DFT results

Pt2Si [I4/mmm, No. 139], unsupported nanowire of diameter 0.77 nm with its axis along [100], made, 12 atoms per repeat, as Pt8Si4
functional: PBEsol on rescaled r2SCAN geometries
remark: not checked against measurements
E − E_bulk per atom at 0 K: 1.050 eV per atom
(E − E_bulk)/A at 0 K (A the nominal surface area): 2.12 J/m²

TaSi2 [P6222, No. 180], free-standing (0001) nanofilm (thickness 1.31 nm), 6 atomic layers
functional: PBEsol on rescaled r2SCAN geometries
remark: not checked against measurements
E − E_bulk per atom at 0 K: 0.356 eV per atom
(E − E_bulk)/A at 0 K (A the nominal surface area): 2.61 J/m²

PdSi [Pnma], free-standing 0.93 nm diameter [001] nanowire, 28 atoms per repeat, as Pd14Si14
functional: RPBE on rescaled r2SCAN geometries
remark: not checked against measurements; partly reconstructed from the ideal cut
E − E_bulk per atom at 0 K: 0.495 eV per atom
(E − E_bulk)/A at 0 K (A the nominal surface area): 1.21 J/m²

TiSi2 [Cmcm, No. 63], free-standing (010) nanofilm (thickness 4.96 nm), 36 atomic layers, both faces Si-terminated and cut 1.99 Å above the next Ti layer
functional: r2SCAN
remark: not checked against measurements
energy per atom relative to the bulk crystal at 0 K (excess atoms referenced to diamond-structure Si): 0.069 eV per atom
nominal-area surface energy γ (0 K, excess atoms at the chemical potential of bulk Si in the diamond structure): 1.92 J/m²